Task: estimate the GGA-PBE result for Cd2STe (P-4m2).
Answer: lowest q = 0 optical phonon frequency ν_opt (minus sign if imaginary) 42.20 1/cm

Q: What does WC give for RbCl (P63/mmc)?
A: The lowest q = 0 optical phonon frequency ν_opt (minus sign if imaginary) is 42.15 1/cm.

Q: What does PET-MAD-S 1.6 (machine-learned potential) give for Cs2Ag2TiSe4 (P42/mcm)?
A: The lowest q = 0 optical phonon frequency ν_opt (minus sign if imaginary) is 27.05 1/cm.

Task: estimate the MACE-MPA-0 (machine-learned potential) result for Ce2HfO6 (Immm).
Answer: lowest q = 0 optical phonon frequency ν_opt (minus sign if imaginary) 63.18 1/cm

Task: estimate the MACE-MPA-0 (machine-learned potential) result for ordered In0.8Al0.2As (R3m).
Answer: lowest q = 0 optical phonon frequency ν_opt (minus sign if imaginary) 30.79 1/cm

Q: What does PET-OMat-S (machine-learned potential) give for K2NiO2 (I4/mmm) (biaxial ε_∥ = -2%, (001) plane)?
A: The lowest q = 0 optical phonon frequency ν_opt (minus sign if imaginary) is 95.44 1/cm.

Task: estimate the GGA-PBEsol result for Ba2AlTaO6 (Fm-3m).
Answer: lowest q = 0 optical phonon frequency ν_opt (minus sign if imaginary) 135.1 1/cm, direction-averaged optical dielectric constant 4.712, isotropically averaged refractive index n(λ → ∞) 2.171 and linear birefringence (e-ray index minus o-ray index) 0.000

Q: What does GGA-PBE give for ordered InP0.6As0.4 (R3m)?
A: The lowest q = 0 optical phonon frequency ν_opt (minus sign if imaginary) is 32.93 1/cm.

Task: estimate the SevenNet-l3i5 (machine-learned potential) result for Ru11Ni (Pmm2).
Answer: lowest q = 0 optical phonon frequency ν_opt (minus sign if imaginary) 59.61 1/cm

Q: What does GGA-PBEsol give for ordered InP0.25As0.5Sb0.25 (Pmm2)?
A: The lowest q = 0 optical phonon frequency ν_opt (minus sign if imaginary) is 38.24 1/cm.

Q: What does r2SCAN meta-GGA give for TiSi (Cmmm) (+4.5% biaxial strain parallel to (001), zero out-of-plane strain)?
A: The lowest q = 0 optical phonon frequency ν_opt (minus sign if imaginary) is 99.78 1/cm.

Q: What does EAM (force field) give for Mg2Pb (Fm-3m) (-1.5% biaxial strain in the (001) plane)?
A: The lowest q = 0 optical phonon frequency ν_opt (minus sign if imaginary) is 149.5 1/cm.

Task: estimate the GGA-PBEsol result for fluorite-type Al2Cu (Fm-3m).
Answer: lowest q = 0 optical phonon frequency ν_opt (minus sign if imaginary) 267.7 1/cm

Task: estimate the SevenNet-l3i5 (machine-learned potential) result for AlNbO4 (P21/c).
Answer: lowest q = 0 optical phonon frequency ν_opt (minus sign if imaginary) -228.8 1/cm

Task: estimate the EAM (force field) result for Cu2AuAl (Fm-3m) (2.5 GPa).
Answer: lowest q = 0 optical phonon frequency ν_opt (minus sign if imaginary) 153.4 1/cm

Q: What does GGA-PBE give for LuCu2InO4 (P-3m1)?
A: The lowest q = 0 optical phonon frequency ν_opt (minus sign if imaginary) is 33.64 1/cm.